According to r2SCAN+rVV10, the ligand transfer F* + Al(CH3)3 → CH3* + AlF(CH3)2, which hands CH3 to a top Al atom (originally bonded to 3 O and 3 F; already with 2 CH3 in place of as many F) on fluorinated α-Al2O3(0001), with 15.3 F per nm² (1.37 nm² cell) (remark: other bonds change too; the saddle may be that of another motion) has a zero-point energy correction to the activation barrier, relative to the adsorbed state of -0.02 eV and a ZPE correction to ETS (referenced to separated reactants) of -0.01 eV.
According to HSE06 on r2SCAN geometries, an O atom (bonded to 2 In and 1 Ga; 2.39 Å from the defect) at an O vacancy (charge 0; the missing O was bonded to 3 In; nearest metals In at 1.9 Å, In at 1.9 Å, In at 2.5 Å, In at 3.0 Å and Ga at 3.4 Å) in non-crystalline In–Ga–Zn oxide with [In]:[Ga]:[Zn] = 3:2:1 (remark: such values missed their lab check; a learned potential made the glass) has a nuclear quadrupole coupling constant C_Q of ¹⁷O of 6.09 MHz.
According to rev-vdW-DF2, the surface reaction Mo(NH3)(PF3)3(ads) → Mo(PF3)3(ads) + NH3(ads) on Mo/N-terminated β-Mo2N(001) (remark: this method puts whole depositions too far uphill; the program warned about an electronic state) has an energy of reaction with all species adsorbed separately of -0.41 eV.
According to RPBE//rev-vdW-DF2, RhCl(PF3)2(a) → RhCl(PF3)(a) + PF3(a) on Rh(111) precovered with 6.4 × 10¹⁴ CH3/cm² (1.57 nm² cell) (remark: the barrier may be too high, as the path starts above the reactants' lowest state; any barrier to entering the layer is left out) has an ETS relative to the gas-phase reactant of 0.46 eV.
According to r2SCAN-D4/SMD//B3LYP-D4 with no outer waters, the aqueous conversion of [In(C3H4N2)3(H2O)3]³⁺ (octahedral, singlet, ligand bound by 3 ring N, protonated at ring N ×3) to [In(C3H4N2)3(H2O)2]³⁺ (trigonal bipyramidal, singlet, ligand bound by 3 ring N, protonated at ring N ×3) (balanced by liquid water; ligand, in any protonation state: imidazole) (remark: not checked against measurements) has a standard Gibbs energy change at 25 °C of 21.8 kJ mol⁻¹.
At the PBEsol on HSE06 geometries level, W on Hf's site next to Y on Hf's site in monoclinic HfO2 (P21/c) (charge -1, spin 1, about C1 symmetry, nucleus: Y with 7 O at 2.17 to 2.36 Å, part of the defect, 3.31 Å from the atom with the most spin) (remark: hardly checked against measurements for such a metal; the isotropic part lacks core polarization) shows a ⁸⁹Y isotropic hyperfine coupling constant of -1.61 MHz and a ⁸⁹Y uniaxial hyperfine constant (A∥ − a_iso)/2 of -0.16 MHz.
At the G0W0@ωB97X-D3(BJ)//ωB97X-D3(BJ) level, gaseous MgCl(OSiMe3) (name: chloro(trimethylsiloxo)magnesium) (remark: not checked against measurements) shows a binding energy of occupied level 8 counted down from the HOMO, degenerate levels counted once of 14.3 eV, a binding energy of occupied level 9 counted down from the HOMO, degenerate levels counted once of 16.1 eV, a binding energy of occupied level 10 counted down from the HOMO, degenerate levels counted once of 21.9 eV, a binding energy of occupied level 11 counted down from the HOMO, degenerate levels counted once of 22.7 eV, a binding energy of occupied level 12 counted down from the HOMO, degenerate levels counted once of 24.2 eV and a binding energy of occupied level 13 counted down from the HOMO, degenerate levels counted once of 28.7 eV.
According to HSE06 ΔSCF, a Zr atom (bonded to 1 H at 1.97 Å and 6 O at 2.04 to 2.25 Å; bonded to the added H; 2.9 Å into the amorphous ZrO2 from the interface) at interstitial H (charge -1; 2.0 Å into the amorphous ZrO2 from the interface) in a stack of amorphous Al2O3 capped with amorphous ZrO2 (remark: atoms' shifts narrowly missed their lab check; one small model of the interface) has a ΔEB(Zr 3d) relative to the same atom in the defect-free system of -0.29 eV.